DFT results

Q: What does r²SCAN+rVV10 give for Ir5Ag (space group P4/mmm)?
A: The computed energy gap is 0.00 eV.

Task: estimate the GW (G0W0@HSE06) result for Fe3AlInSi3 (space group P-1) (+2% biaxial (001) strain at constant perpendicular cell length).
Answer: computed energy gap 1.04 eV